First-principles data

LAK with a full core hole on r2SCAN geometries gives an O atom (neighbours Ga at 1.83 Å (which has 4 O), Ga at 1.87 Å (5 O), In at 2.22 Å (5 O); 3.32 Å from the defect) at an O vacancy (charge 0; the missing O was bonded to 2 In and 1 Zn; nearest metals In at 1.8 Å, In at 1.9 Å, Zn at 2.0 Å, Ga at 3.0 Å and Zn at 3.4 Å) in a-InGaZnO4 cooled at a rate of 3 × 10¹² K/s (remark: such values missed their lab check; a learned potential made the glass) a chemical shift of the O K absorption edge onset vs. the same atom with the defect absent of -0.65 eV and an O K-edge XANES centroid shift (same atom, with defect minus without) of 0.21 eV.